DFT results

[DFT (PBEsol)] FeCo2Ni (Pmm2): net magnetic moment μ = 1.61 μB per atom
[B3LYP] LuScSi2O7 (C2), +0.8% (010) biaxial strain: theoretical minimum direct band gap = 7.068 eV
[LDA (VWN)] yttrium scandium nitride (YSc2N3) (P-3m1), +1% (0001) biaxial strain: electronic DOS in a window of about ±0.4 eV centered on the Fermi energy = 0.042 states/eV per atom
[DFT (PBEsol)] ZnSiO3 (Ibam), +1% uniaxial strain along [010]: theoretical minimum direct band gap = 3.549 eV
[HSE06@PBE] KNbO3 (potassium niobate) (P4mm), +2.25% (001) biaxial strain: theoretical minimum direct band gap = 4.043 eV
[rigid-ion Morse (force field)] zirconium titanium oxide (Zr3TiO8) (Amm2), -0.5% [100] uniaxial strain (remark: doubtful): atomic volume = 10.8 Å3/atom
[PET-OMAD-S+D3(BJ) (machine-learned potential)] tin platinum sulfide (SnPtS4) (P-3m1), -1% (0001) biaxial strain (remark: doubtful: it relaxed to a cell whose proportions differ from the given one's by over 8%): atomic volume = 18.3 Å3/atom
[EAM (force field)] intermetallic TiTa2Al9 (Fmmm), +1% (001) biaxial strain (remark: without LO-TO splitting): ω_max(Γ) = 303 1/cm
[DFT (PBEsol)] nickel iron chromium sulfide (NiFeCr4S8) (F-43m) (remark: not the ground state): ΔEf = -0.62 eV/atom
[DFT (PBEsol)] 2H delafossite silver aluminate, +1.5% (0001) biaxial strain: static εr = 10.5
[PET-OMAD-S (machine-learned potential)] SrAg2Zn2 (I4/mmm): ΔEf = -0.20 eV/atom
[DFT (r2SCAN)] sodium tantalum niobium oxide (Na2TaNbO6) (Pmm2), 3 GPa (remark: doubtful): mh* (harmonic average over directions) = 1.573 m_e